Simulation summary

Formula  Symmetry  Method  Result
titanium(III) oxide (Ti2O3)  P-1, No. 2  r²SCAN+U  3d orbital population per Ti atom (occupied states) 2.1; centroid of the occupied Ti 3d PDOS (E_VBM = 0) -3.70 eV; 2p orbital population per O atom (occupied states) 5.0; centroid of the occupied O 2p PDOS (E_VBM = 0) -5.36 eV
GeAs2O7  P-1, No. 2  DFT (r2SCAN)  4p orbital population per As atom (occupied states) 1.2; centroid of the occupied As 4p PDOS (E_VBM = 0) -5.01 eV; 2p orbital population per O atom (occupied states) 4.9; centroid of the occupied O 2p PDOS (E_VBM = 0) -2.53 eV
Th5Sc3  P4/mmm, No. 123  DFT (r2SCAN)  6d orbital population per Th atom (occupied states) 3.1; centre of gravity of the occupied Th 6d states with respect to the Fermi energy -1.48 eV; 5f orbital population per Th atom (occupied states) 0.4; centre of gravity of the occupied Th 5f states with respect to the Fermi energy -0.75 eV; 3d orbital population per Sc atom (occupied states) 1.6; centre of gravity of the occupied Sc 3d states with respect to the Fermi energy -0.95 eV
Y2Pd3Si2  C2/m, No. 12  DFT (r2SCAN)  4d orbital population per Y atom (occupied states) 2.1; centre of gravity of the occupied Y 4d states with respect to the Fermi energy -2.37 eV; 4d orbital population per Pd atom (occupied states) 9.2; centre of gravity of the occupied Pd 4d states with respect to the Fermi energy -3.59 eV; 3p orbital population per Si atom (occupied states) 3.0; centre of gravity of the occupied Si 3p states with respect to the Fermi energy -3.25 eV
YbNi4P2  P42/mnm, No. 136  DFT (r2SCAN)  5d orbital population per Yb atom (occupied states) 2.4; 4f orbital population per Yb atom (occupied states) 13.6; centre of gravity of the occupied Yb 4f states with respect to the Fermi energy -0.40 eV; 3d orbital population per Ni atom (occupied states) 8.8; centre of gravity of the occupied Ni 3d states with respect to the Fermi energy -2.20 eV; 3p orbital population per P atom (occupied states) 3.8
TiTa3(PO4)6  P1  r²SCAN+U  2p orbital population per O atom (occupied states) 4.9; centroid of the occupied O 2p PDOS (E_VBM = 0) -5.92 eV
Hf3Ni12Sn  P4/mmm, No. 123  DFT (r2SCAN)  5p orbital population per Sn atom (occupied states) 3.0; centre of gravity of the occupied Sn 5p states with respect to the Fermi energy -4.76 eV
Pu2Pt2Sn  P4/mbm, No. 127  DFT (r2SCAN)  6d orbital population per Pu atom (occupied states) 2.4; centre of gravity of the occupied Pu 6d states with respect to the Fermi energy -3.29 eV; 5f orbital population per Pu atom (occupied states) 5.3; centre of gravity of the occupied Pu 5f states with respect to the Fermi energy -1.10 eV; 5d orbital population per Pt atom (occupied states) 8.9; centre of gravity of the occupied Pt 5d states with respect to the Fermi energy -3.62 eV
PbTaF7  P21/m  DFT (r2SCAN)  2p orbital population per F atom (occupied states) 5.5; centroid of the occupied F 2p PDOS (E_VBM = 0) -2.37 eV
Pa3PuN7  Cmcm, No. 63  DFT (r2SCAN)  5f orbital population per Pu atom (occupied states) 5.0; centroid of the occupied Pu 5f PDOS (E_VBM = 0) -1.67 eV; 2p orbital population per N atom (occupied states) 3.6; centroid of the occupied N 2p PDOS (E_VBM = 0) -2.78 eV
NiPtO4  I41md, No. 109  r²SCAN+U  3d orbital population per Ni atom (occupied states) 8.0; centre of gravity of the occupied Ni 3d states with respect to the Fermi energy -3.43 eV; 5d orbital population per Pt atom (occupied states) 7.3; centre of gravity of the occupied Pt 5d states with respect to the Fermi energy -4.78 eV; 2p orbital population per O atom (occupied states) 4.9; centre of gravity of the occupied O 2p states with respect to the Fermi energy -3.73 eV
LuTaB4  Immm, No. 71  DFT (r2SCAN)  5d orbital population per Lu atom (occupied states) 2.4; centre of gravity of the occupied Lu 5d states with respect to the Fermi energy -4.75 eV; 4f orbital population per Lu atom (occupied states) 13.9; centre of gravity of the occupied Lu 4f states with respect to the Fermi energy -4.13 eV; 5d orbital population per Ta atom (occupied states) 3.8; centre of gravity of the occupied Ta 5d states with respect to the Fermi energy -3.97 eV
Ca2AgGa4Al3  P-4m2, No. 115  DFT (r2SCAN)  4d orbital population per Ag atom (occupied states) 9.7; centre of gravity of the occupied Ag 4d states with respect to the Fermi energy -5.31 eV; 4s orbital population per Ga atom (occupied states) 1.1; centre of gravity of the occupied Ga 4s states with respect to the Fermi energy -6.68 eV; 4p orbital population per Ga atom (occupied states) 2.5; centre of gravity of the occupied Ga 4p states with respect to the Fermi energy -3.00 eV
Dy(SeO3)Cl  Pnma, No. 62  DFT (r2SCAN)  5d orbital population per Dy atom (occupied states) 1.2; centroid of the occupied Dy 5d PDOS (E_VBM = 0) -2.67 eV; 4p orbital population per Se atom (occupied states) 2.1; centroid of the occupied Se 4p PDOS (E_VBM = 0) -4.55 eV; 3p orbital population per Cl atom (occupied states) 5.5; centroid of the occupied Cl 3p PDOS (E_VBM = 0) -1.14 eV
CsLiZrBr6  P-31c  r²SCAN+rVV10  5p orbital population per Cs atom (occupied states) 6.0; centroid of the occupied Cs 5p PDOS (E_VBM = 0) -6.52 eV; 4d orbital population per Zr atom (occupied states) 2.5; 4p orbital population per Br atom (occupied states) 5.5; centroid of the occupied Br 4p PDOS (E_VBM = 0) -1.20 eV
Na2Pd(SeO3)2  C2/m  DFT (r2SCAN)  4d orbital population per Pd atom (occupied states) 8.6; centroid of the occupied Pd 4d PDOS (E_VBM = 0) -1.26 eV; 4p orbital population per Se atom (occupied states) 2.2; centroid of the occupied Se 4p PDOS (E_VBM = 0) -5.35 eV; 2p orbital population per O atom (occupied states) 4.9; centroid of the occupied O 2p PDOS (E_VBM = 0) -3.36 eV